DFT results

With r²SCAN, we obtain for monoclinic VB2O4 in No. 15 a bulk elastic modulus of 207 GPa.
Calculations on tetragonal GaAl3As4 in No. 121 with r²SCAN yield a bulk elastic modulus of 75 GPa.
Calculations on orthorhombic NaNi2O4 in No. 59 with r²SCAN+U yield a bulk elastic modulus of 93 GPa.
With r²SCAN+rVV10, we obtain for monoclinic Cu2ZnGaSi2P3S3 in No. 3 a bulk elastic modulus of 95 GPa.